Relaxed structures from a DFT study of Sn(NMe2)4 adsorbed on bare GaAs(110)

They can include metastable forms and reference structures, such as a clean host or a free molecule. Learned potentials proposed many of the starting structures, and made any amorphous part.

A slab (As30C8Ga30H24N4Sn), relaxed in r2SCAN+rVV10 with the first 24 atoms held:
97
Lattice="11.9803 0 0 0 11.2952 0 0 0 32" pbc="T T F"
As 1.997 1.584 5
As 5.99 1.583 5.001
As 9.984 1.584 5
As 1.997 7.231 5
As 5.99 7.231 5
As 9.984 7.231 5
Ga 0 0.397 5.671
Ga 3.993 0.396 5.671
Ga 7.987 0.396 5.671
Ga 0 6.044 5.671
Ga 3.993 6.044 5.671
Ga 7.987 6.044 5.671
Ga 1.996 2.787 7.159
Ga 5.99 2.787 7.159
Ga 9.984 2.787 7.159
As 0 4.211 7.239
As 3.993 4.21 7.239
As 7.987 4.21 7.239
Ga 1.997 8.434 7.158
Ga 5.99 8.434 7.159
Ga 9.984 8.434 7.158
As 0 9.858 7.238
As 3.994 9.858 7.238
As 7.987 9.858 7.238
As 1.994 1.393 9.23
As 5.987 1.385 9.2
As 9.985 1.377 9.192
Ga 3.994 5.691 9.199
Ga 7.989 5.674 9.202
Ga 11.975 5.688 9.202
As 1.994 7.117 9.25
As 5.997 7.101 9.227
As 9.976 7.107 9.23
Ga 7.984 11.256 9.245
Ga 3.992 11.244 9.29
Ga 11.979 11.236 9.309
As 4.047 4.217 11.138
As 7.995 4.199 11.135
As 11.927 4.193 11.136
Ga 9.962 2.741 11.209
Ga 6.015 2.771 11.21
Ga 2.007 2.929 11.151
Ga 5.984 8.424 11.32
Ga 9.988 8.431 11.326
As 4.008 9.86 11.336
As 7.981 9.861 11.278
Ga 1.983 8.43 11.369
As 11.959 9.867 11.376
Ga 11.917 5.956 12.738
Ga 7.974 0.468 12.785
Ga 4.029 5.947 12.787
Ga 7.985 5.963 12.752
As 1.96 1.406 13.041
Ga 4.153 0.262 13.116
Ga 11.84 0.198 13.247
As 6.038 1.739 13.407
As 9.929 1.7 13.394
As 1.969 7.025 13.415
As 6.013 7.156 13.455
As 9.954 7.152 13.456
H 2.491 9.527 14.304
H 2.466 3.829 14.361
H 4.112 8.886 14.59
H 4.133 4.367 14.664
H 0.594 8.98 14.764
C 3.339 9.554 14.983
N 3.853 10.924 15.066
C 3.198 4.004 15.155
N 0.222 11.031 15.179
H 10.977 9.319 15.425
C 0.056 9.602 15.477
H 5.811 10.293 15.544
Sn 2.325 1.091 15.644
H 2.835 4.838 15.778
H 11.4 1.553 15.94
N 3.441 2.814 15.909
C 5.037 10.96 15.939
H 10.269 0.198 15.951
H 5.438 0.676 15.99
H 3.019 9.159 15.952
C 11.321 0.473 16.096
H 0.413 9.363 16.484
H 5.307 3.346 16.707
H 4.776 10.627 16.949
C 4.303 3.051 17.046
H 11.592 0.25 17.132
N 2.193 0.759 17.666
H 4.393 2.151 17.655
H 3.926 3.86 17.691
H 2.401 9.963 17.671
H 1.755 2.788 17.976
C 2.016 10.768 18.296
C 1.666 1.828 18.488
H 0.966 10.537 18.539
H 0.607 1.678 18.752
H 2.572 10.74 19.245
H 2.23 1.899 19.429

A slab (As30C8Ga30H24N4Sn), relaxed in r2SCAN+rVV10 with the first 24 atoms held:
97
Lattice="11.9803 0 0 0 11.2952 0 0 0 32" pbc="T T F"
As 1.997 1.584 5
As 5.99 1.583 5.001
As 9.984 1.584 5
As 1.997 7.231 5
As 5.99 7.231 5
As 9.984 7.231 5
Ga 0 0.397 5.671
Ga 3.993 0.396 5.671
Ga 7.987 0.396 5.671
Ga 0 6.044 5.671
Ga 3.993 6.044 5.671
Ga 7.987 6.044 5.671
Ga 1.996 2.787 7.159
Ga 5.99 2.787 7.159
Ga 9.984 2.787 7.159
As 0 4.211 7.239
As 3.993 4.21 7.239
As 7.987 4.21 7.239
Ga 1.997 8.434 7.158
Ga 5.99 8.434 7.159
Ga 9.984 8.434 7.158
As 0 9.858 7.238
As 3.994 9.858 7.238
As 7.987 9.858 7.238
As 1.998 1.408 9.192
As 5.988 1.401 9.211
As 9.992 1.419 9.239
Ga 7.996 5.644 9.236
Ga 3.996 5.672 9.235
Ga 11.955 5.657 9.225
As 1.977 7.07 9.226
As 6.005 7.076 9.208
As 9.974 7.105 9.242
Ga 7.996 11.285 9.24
Ga 0.006 11.268 9.255
Ga 3.985 11.261 9.262
Ga 2.039 2.882 11.136
Ga 5.943 2.833 11.197
As 7.976 4.219 11.24
As 11.976 4.226 11.213
As 4.011 4.283 11.23
As 3.967 9.769 11.213
As 7.959 9.864 11.247
Ga 9.977 2.808 11.281
Ga 5.967 8.386 11.287
Ga 9.988 8.462 11.327
As 0.042 9.842 11.276
Ga 2.018 8.309 11.362
Ga 8.007 0.396 12.828
Ga 11.927 0.422 12.808
Ga 0.031 6.028 12.826
Ga 8.002 6.087 12.79
Ga 3.916 0.03 13.029
As 5.859 1.492 13.238
As 2.058 1.582 13.159
Ga 4.083 5.647 13.264
As 5.993 7.234 13.41
As 9.961 1.642 13.497
As 2.064 7.098 13.509
As 10.014 7.23 13.471
H 6.396 4.027 14.491
N 4.388 4.516 14.986
N 3.842 11.066 15.014
H 1.364 3.788 15.15
H 5.894 10.569 15.116
H 2.379 9.532 15.15
C 5.835 4.524 15.286
H 1.751 11.187 15.308
Sn 3.93 2.164 15.406
H 6.201 5.549 15.391
H 4.795 9.22 15.393
C 4.948 10.289 15.58
C 2.587 10.53 15.555
H 0.362 2.436 15.674
H 6.803 1.135 15.854
H 2.656 5.321 15.926
C 1.111 3.17 16.016
C 3.734 5.292 16.066
H 4.11 6.324 16.062
H 6.031 4.002 16.223
N 2.285 2.56 16.591
H 2.651 10.452 16.644
H 5.021 10.456 16.659
H 0.62 3.815 16.759
C 6.605 1.529 16.851
N 5.22 1.908 17.007
H 7.292 2.378 17.006
H 3.948 4.856 17.043
H 1.136 0.965 17.417
H 6.882 0.754 17.581
C 1.93 1.678 17.686
H 2.796 1.11 18.028
C 5.038 2.65 18.239
H 4.017 3.014 18.335
H 5.72 3.514 18.318
H 1.559 2.267 18.538
H 5.252 2.003 19.102

A slab (As30C8Ga30H24N4Sn), relaxed in r2SCAN+rVV10 with the first 24 atoms held:
97
Lattice="11.9803 0 0 0 11.2952 0 0 0 32" pbc="T T F"
As 1.997 1.584 5
As 5.99 1.583 5.001
As 9.984 1.584 5
As 1.997 7.231 5
As 5.99 7.231 5
As 9.984 7.231 5
Ga 0 0.397 5.671
Ga 3.993 0.396 5.671
Ga 7.987 0.396 5.671
Ga 0 6.044 5.671
Ga 3.993 6.044 5.671
Ga 7.987 6.044 5.671
Ga 1.996 2.787 7.159
Ga 5.99 2.787 7.159
Ga 9.984 2.787 7.159
As 0 4.211 7.239
As 3.993 4.21 7.239
As 7.987 4.21 7.239
Ga 1.997 8.434 7.158
Ga 5.99 8.434 7.159
Ga 9.984 8.434 7.158
As 0 9.858 7.238
As 3.994 9.858 7.238
As 7.987 9.858 7.238
As 2 1.408 9.229
As 5.984 1.407 9.211
As 9.974 1.411 9.221
Ga 0.002 5.662 9.223
Ga 3.992 5.671 9.208
Ga 7.996 5.662 9.218
As 1.998 7.101 9.236
As 5.997 7.089 9.233
As 9.986 7.096 9.233
Ga 7.979 11.273 9.242
Ga 11.976 11.284 9.239
Ga 3.994 11.256 9.283
Ga 2.009 2.821 11.247
Ga 5.994 2.793 11.235
As 4.003 4.206 11.16
As 7.986 4.215 11.187
As 11.964 4.189 11.187
As 0.003 9.851 11.241
Ga 9.97 2.78 11.266
Ga 2.018 8.44 11.326
Ga 5.968 8.418 11.324
Ga 9.973 8.442 11.315
As 4.009 9.876 11.321
As 7.97 9.861 11.261
Ga 7.988 0.438 12.795
Ga 11.946 0.386 12.809
Ga 3.966 5.948 12.811
Ga 7.97 6.013 12.784
Ga 11.923 5.998 12.755
Ga 4.098 0.221 13.147
As 2.034 1.525 13.322
As 6.027 1.695 13.394
As 1.946 7.143 13.408
As 9.985 1.621 13.456
As 5.963 7.164 13.459
As 9.96 7.207 13.465
H 3.864 4.392 14.359
H 1.279 3.992 14.734
H 3.242 8.997 14.793
H 1.992 10.242 14.899
N 3.988 10.943 15.083
H 5.448 9.431 15.254
C 2.955 9.92 15.302
H 6.077 11.079 15.398
C 3.918 4.399 15.488
H 0.097 1.619 15.713
H 4.912 4.021 15.735
C 5.244 10.429 15.658
C 1.564 4.125 15.797
H 3.845 5.45 15.798
H 0.001 11.159 15.94
H 1.528 5.201 16.008
Sn 3.155 1.547 16.118
N 2.883 3.623 16.098
H 6.29 1.498 16.45
H 0.818 3.625 16.416
H 2.837 9.696 16.364
C 0.205 0.826 16.452
H 5.172 10.37 16.747
N 1.497 0.867 17.088
H 11.389 0.956 17.197
C 5.939 1.846 17.419
H 6.13 2.931 17.462
N 4.541 1.519 17.644
H 1.299 10.168 17.806
C 1.618 11.168 18.137
H 6.564 1.382 18.195
H 2.647 11.097 18.494
C 4.065 2.223 18.828
H 4.221 3.311 18.767
H 0.981 0.145 18.991
H 3.001 2.051 18.989
H 4.606 1.858 19.712
